Computed values

- F-terminated amorphous HfO2 (6.7 F nm⁻²), surface Hf atom (bonded to 6 O, and to O of the adsorbate; 4.0 Å below the adsorbate-free surface's top heavy atom) beside intact adsorbed acetylacetone (enol), coverage 0.84 per nm²: r2SCAN+rVV10 (remark: one small patch, and a learned potential made the glass; the surface is metastable, as it has a lower form) length of the shortest hafnium–oxygen bond 2.00 Å, longest Hf-O bond distance 2.20 Å, r(Hf_surf–O_ads) 2.80 Å